First-principles data

- trigonal TiTa6Nb2 in No. 164: GGA-PBEsol atomic volume 17.5 A^3/atom
- orthorhombic ordered Al0.4Ga0.6P in No. 44: r2SCAN meta-GGA atomic volume 20.4 A^3/atom
- orthorhombic ordered GeS0.5Se0.5 in No. 26: rev-vdW-DF2 atomic volume 22.2 A^3/atom
- MgSc2Au2 in P4/mbm: r2SCAN meta-GGA atomic volume 20.4 A^3/atom
- Hf6Zr2C4N in C2/m: GGA-PBEsol atomic volume 14.9 A^3/atom
- tetragonal RuCo4Al5 in No. 123: r2SCAN meta-GGA atomic volume 11.7 A^3/atom
- monoclinic CuAgCdI4 in No. 5: GFN1-xTB (tight binding) atomic volume 35.4 A^3/atom
- tetragonal CrCo5Ga4 in No. 123: GGA-PBEsol atomic volume 11.4 A^3/atom
- orthorhombic ordered Zr0.5Ti1.5N in No. 38: GGA-PBEsol atomic volume 13.0 A^3/atom
- triclinic ordered Hf0.5Ti0.5Te3 in No. 1: r2SCAN+D3(BJ) atomic volume 28.1 A^3/atom
- orthorhombic InB3N3P in No. 38: GFN1-xTB (tight binding) atomic volume 22.4 A^3/atom
- orthorhombic Nb3CAs in No. 63: PET-MAD-S 1.6 (machine-learned potential) atomic volume 14.8 A^3/atom
- trigonal Nb12Ga6BC5 in No. 162: GGA-PBEsol atomic volume 14.2 A^3/atom
- rhombohedral LiHoSe2 in No. 166: r2SCAN meta-GGA atomic volume 23.0 A^3/atom
- orthorhombic TaNbVW9 in No. 44: r2SCAN meta-GGA atomic volume 16.0 A^3/atom
- monoclinic Cs2SnHg2Te4 in No. 12: PET-MAD-S 1.6+D3(BJ) (machine-learned potential) atomic volume 37.4 A^3/atom